Relaxed structures from a DFT study of the aqueous oxidation of the Ge-Si bond of Ge(OH)F2-SiH3 (a cluster model of SiGe) by H2O2; 3 further explicit waters, multistep oxidation

They can include metastable forms and fragments. Learned potentials proposed many of the starting structures.

The reactants' complex (2 F, 1 Ge, 12 H, 6 O and 1 Si atoms, singlet), relaxed in B3LYP-D4 in a continuum of water:
22
pbc="F F F"
O 0.749 -1.609 0.67
Ge -0.328 -2.161 -0.619
F -1.99 -2.031 0.02
F -0.173 -3.928 -0.305
Si -0.072 -1.823 -2.973
O -0.172 1.39 -1.392
O -1.059 0.348 -0.946
O -1.823 1.307 1.403
O 1.728 0.916 0.444
O 0.565 2.127 2.592
H 1.102 -0.691 0.552
H 0.945 -0.767 -3.151
H -1.397 -1.427 -3.494
H 0.377 -3.111 -3.547
H 0.622 1.263 -0.806
H -1.389 0.689 -0.058
H -1.009 1.583 1.885
H -2.223 0.618 1.956
H 2.683 1.053 0.353
H 1.442 1.409 1.252
H 0.774 1.755 3.464
H 0.648 3.088 2.7

The products' complex (2 F, 1 Ge, 12 H, 6 O and 1 Si atoms, singlet), relaxed in B3LYP-D4 in a continuum of water:
22
pbc="F F F"
O 0.486 -0.092 0.936
Ge -0.451 -1.397 0.09
F -0.338 -2.459 1.6
F -0.545 -0.275 -1.4
Si 1.102 -4.052 -0.474
O -0.298 2.354 0.889
O 0.465 -2.583 -0.882
O -1.584 2.19 -1.311
O 1.763 3.899 0.669
O -2.237 -1.475 0.184
H 0.727 -0.384 1.831
H 1.747 -4.577 -1.702
H 2.127 -3.93 0.592
H 0.052 -5.004 -0.036
H 2.263 3.738 -0.148
H -2.549 2.166 -1.213
H -1.31 1.257 -1.467
H -0.858 2.39 0.026
H 0.038 1.388 0.946
H 1.522 4.84 0.632
H -2.632 -0.965 -0.54
H 0.509 2.969 0.78

An intermediate (2 F, 1 Ge, 12 H, 6 O and 1 Si atoms, singlet), relaxed in B3LYP-D4 in a continuum of water:
22
pbc="F F F"
O -1.173 -1.232 -0.54
Ge -1.623 -0.768 -2.47
F 0.151 -1.126 -2.934
F -1.232 1.051 -2.185
Si 1.727 -0.913 1.905
O -1.465 2.14 0.237
O -0.087 2.298 0.621
O 1.058 -0.206 0.55
O 2.311 -0.037 -1.726
O -2.778 -0.101 1.183
H -1.862 -0.906 0.128
H 2.209 -2.279 1.587
H 0.644 -0.969 2.911
H 2.858 -0.095 2.408
H 1.575 -0.386 -2.277
H -2.585 -0.342 2.102
H -1.405 1.831 -0.702
H -0.308 -0.877 -0.186
H 2.441 0.877 -2.022
H 1.619 -0.1 -0.286
H -2.336 0.769 1.038
H 0.26 1.37 0.657

An intermediate (2 F, 1 Ge, 12 H, 6 O and 1 Si atoms, singlet), relaxed in B3LYP-D4 in a continuum of water:
22
pbc="F F F"
O -0.734 -0.899 -1.056
Ge -0.225 -2.434 0.181
F 0.925 -1.322 1.167
F 1.132 -2.901 -1.011
Si -3.04 0.705 1.842
O -2.211 0.877 0.369
O -1.508 2.149 0.404
O 3.062 -1.351 -2.143
O 1.178 0.626 -1.9
O 0.996 1.342 0.788
H -1.344 -0.266 -0.595
H -3.713 -0.6 1.672
H -2.068 0.694 2.956
H -4.003 1.816 1.993
H 1.515 1.812 1.459
H -0.559 1.86 0.568
H 0.029 -0.325 -1.434
H 3.823 -1.268 -1.549
H 1.946 0.012 -2.012
H 1.327 1.067 -1.038
H 2.458 -1.985 -1.699
H 1.016 0.39 1.037

An intermediate (2 F, 1 Ge, 12 H, 6 O and 1 Si atoms, singlet), relaxed in B3LYP-D4 in a continuum of water:
22
pbc="F F F"
O -1.22 -0.142 -2.916
Ge -0.48 1.605 -2.634
F 0.957 0.96 -1.561
F -1.572 1.802 -1.107
Si 1.174 1.589 2.482
O 0.26 0.179 2.248
O 1.169 -0.955 2.265
O -2.035 -0.153 0.691
O -1.17 -1.797 -1.056
O 1.327 -1.366 -0.376
H -1.03 -0.486 -3.804
H 0.137 2.643 2.452
H 1.86 1.521 3.791
H 2.154 1.735 1.385
H 2.097 -1.846 -0.719
H 1.26 -1.156 1.288
H -1.278 -0.076 1.314
H -1.94 0.631 0.103
H -1.201 -1.147 -1.897
H -0.194 -1.832 -0.815
H -1.584 -1.222 -0.301
H 1.311 -0.487 -0.834

An intermediate (2 F, 1 Ge, 12 H, 6 O and 1 Si atoms, singlet), relaxed in B3LYP-D4 in a continuum of water:
22
pbc="F F F"
O -1.636 -1.677 0.674
Ge -0.77 -1.554 2.399
F 0.961 -1.648 1.646
F -0.714 0.338 2.283
Si 1.594 2.477 0.246
O -2.678 0.565 -0.597
O -1.573 0.833 -1.485
O 0.043 1.893 0.332
O -0.471 -1.567 -1.56
O 1.96 -1.545 -0.814
H -2.334 -2.353 0.698
H 1.617 3.409 -0.903
H 2.568 1.378 0.021
H 1.953 3.189 1.497
H -2.365 -0.215 -0.066
H 0.543 -1.518 -1.365
H -0.934 1.325 -0.893
H -0.215 1.304 1.089
H -0.79 -0.632 -1.747
H -0.915 -1.749 -0.634
H 1.725 -1.544 0.145
H 2.432 -0.71 -0.966
